Simulation summary

We ran r2SCAN+rVV10 on the reaction B-O + HCl → B-Cl + H-O of one molecule with one B-O bond in borophosphosilicate glass with a 3:2:14 molar ratio of boron to phosphorus to silicon (model composition Si₂₈B₆P₄O₇₅) (at one 1.35 Å bond picked for a low product, with the attacked B bonded to 3 O, and the leaving O to 1 B and 1 Si at an angle of 134° to the bond, in the product) (remark: the glass is a bond-switching model; the attacked bond doesn't fully break) and found that its distance from the attacked B to the leaving O is 1.56 Å, its distance from the attacked B to the molecule's Cl is 1.90 Å, its distance from the molecule's Cl to the transferred H is 3.62 Å and its distance from the leaving O to the transferred H is 1.07 Å.
We ran r2SCAN ΔSCF on r2SCAN+rVV10 geometries on a C atom (in C5H7O2, which has no bond to the surface; bonded to O and 2 C; one of 2 alike) of reacted acetylacetone (enol) (split into C5H7O2 (with no bond to the surface) and H (on N)) on β-Si3N4(0001) with 6.0 NH2 and 6.0 NH per nm² (coverage 0.67 per nm²) (remark: not checked against measurements; other products may be lower) and found that its core-level C 1s binding-energy shift (relative to C bonded to O and 2 C in gaseous Hacac, 1.31, 1.38 and 1.49 Å from its heavy neighbours) is -2.40 eV, its initial-state part of the C 1s shift (relative to C bonded to O and 2 C in gaseous Hacac, 1.31, 1.38 and 1.49 Å from its heavy neighbours) is -1.41 eV and its final-state (screening) part of the C 1s shift (relative to C bonded to O and 2 C in gaseous Hacac, 1.31, 1.38 and 1.49 Å from its heavy neighbours) is -0.99 eV.